Computed values

At the r2SCAN level, RuFeP2 (P2_1/m) shows a net magnetic moment of 0.11 μB/atom.
At the EAM (force field) level, Ni5PdAl2 (I4/mmm) shows a volume of 12.9 Å³/atom.
At the r2SCAN level, Ti3PtSi4 (Pm) (+1.5% [001] uniaxial strain) shows a density of states within about 0.2 eV of the Fermi level of 0.548 states/eV per atom, an energy relative to the unstrained cell of 0.721 meV/atom and a uniaxial stress, positive in tension of 1.175 GPa.
At the EAM (force field) level, Co2Cu5Ni5 (C2/m) (+0.75% biaxial strain parallel to (001)) shows an energy relative to the unstrained cell of 0.705 meV/atom and a mean in-plane stress, positive in tension of 1.300 GPa.
According to HSE06, Pd8Mn (I4/mmm) (non-spin-polarized) has a calculated band gap of 0.00 eV.
At the r2SCAN+D3(BJ) level, demicheleite-(Br) (bismuth sulfobromide) (+1.2% biaxial strain parallel to (010)) shows a mean electron effective mass of 0.43 m_e.
At the PET-OMAD-S (machine-learned potential) level, RuIn3 (P4_2/mnm) shows a formation energy of -0.15 eV/atom.
According to r2SCAN, CoPt2Cu3 (Pmmm) has a formation energy of -0.12 eV/atom.
According to r2SCAN, Ca3Bi3As2PS3 (Cm) has a calculated smallest direct gap of 1.322 eV.
According to r2SCAN+D3(BJ), CaCuAsF (P4/nmm) (+1% uniaxial strain along [100]) has a volume of 16.0 Å³/atom.
According to PBEsol, TiNbSn2As2 (P4mm) (+3% biaxial strain parallel to (001)) has a density of states within about 0.2 eV of the Fermi level of 0.421 states/eV per atom, an energy relative to the unstrained cell of 26.09 meV/atom and a mean in-plane stress, positive in tension of 6.673 GPa.
According to PBEsol+DMFT, NaRhS2 (P-3m1) has a largest lasting moment of a d shell in the paramagnet of 0.000 μB and a largest instantaneous moment of a d shell of 1.159 μB.
According to r2SCAN, C14 YOs2 (+3.6% (0001) biaxial strain, out-of-plane dimension fixed) has a mean distance to the nearest neighbour of 2.833 Å, a shortest distance from Y to its first shell of neighbours of 3.185 Å and a longest distance from Y to its first shell of neighbours of 3.368 Å.
According to r2SCAN+D3(BJ), C12H12O4 (C2/m) (1.5 GPa) has a calculated smallest direct gap of 4.700 eV.
According to AM05, BaAlBr6 (Fm-3m) has a density of states within about 0.2 eV of the Fermi level of 1.307 states/eV per atom, an elastic constant C11 of 51.09 GPa, an elastic constant C12 of 4.56 GPa and an elastic constant C44 of -1.82 GPa.
At the B3LYP level, ordered ScIn0.5Ga0.5O3 (R3) (R3 ordering, 67% unlike pairs) (remark: doubtful: it includes the strain energy of another functional's geometry) shows an energy relative to the R-3 order with 67% unlike pairs of -7.668 meV/atom.
According to r2SCAN+D3(BJ), Pt5PdS12 (C2/m) has a hole mass (harmonic mean over directions) of 1.740 m_e.
At the PBEsol level, CoPt2Ni (P4/mmm) shows a lattice constant a of 2.667 Å, a lattice constant c of 7.236 Å, a density of 16.38 g/cm³ and a mean distance to the nearest neighbour of 2.609 Å.
According to MS-B86bl, In5GaAlAs7 (R3m) has a density of states within about 0.4 eV of the Fermi level of 0.466 states/eV per atom.
According to WC, VMn2 (Fd-3m) has a formation energy of -0.13 eV/atom.
At the r2SCAN level, Zr3VSb2As2 (P-6m2) shows a density of states within about 0.4 eV of the Fermi level of 0.505 states/eV per atom, a spin polarisation near the Fermi level of 17.62 % and a largest spin moment on one atom of 1.971 μB.
According to HSE06, WRh (Amm2) has a density of states within about 0.4 eV of the Fermi level of 0.650 states/eV per atom.
At the rVV10 level, ZnPbGe4N2 (P-6m2) shows a formation energy of 0.34 eV/atom.
According to optB88-vdW, sodium lanthanum titanate (NaLaTi2O6) (R3) has a calculated band gap of 2.21 eV.